orthorhombic ZrAl (#63), O at an interstitial site (O_i)
functional: RPBE
remark: not checked against measurements
formation energy above that of the most favorable O site, at the Zr-rich extreme where the formation energy of a native defect falls to zero: 0.00 eV
formation energy above that of the most favorable O site, at the Al-rich extreme where the formation energy of a native defect falls to zero: 0.00 eV
E_f − E_f,min for O sites at mid-range chemical potentials: 0.00 eV